Computed values

According to DFT-PBE, the (100) Cu$_3$BrI$_2$ surface in Imm2 (4.2 Å thick film) has a mean distance to the closest neighbouring atom of 2.451 Å, a film thickness (nucleus to nucleus) of 2.671 Å and a minimum interatomic distance of 2.395 Å.